DFT results

Formula	Space group	Functional	Polycrystalline shear modulus in the Voigt-Reuss-Hill approximation [GPa]	Modulus of elasticity (Hill average) [GPa]	Single-crystal elastic constant C11 [GPa]	Single-crystal elastic constant C12 [GPa]	Single-crystal elastic constant C13 [GPa]	Single-crystal elastic constant C33 [GPa]
Cd2SeS	P-4m2, #115	PET-MAD-S 1.6+D3(BJ) (machine-learned potential)	14.30	39.57	81.99	37.32	51.25	65.94